Crystal	Space group	Functional	μ0H_K from r2SCAN [T]	r2SCAN-calculated hardness parameter √(K/(μ₀M_s²))	Theoretical (BH)_max (r²SCAN) [kJ/m³]	μ_0M (r2SCAN) [T]
hexagonal HfMnSb	No. 194	r2SCAN	1.9	1.25	75	0.61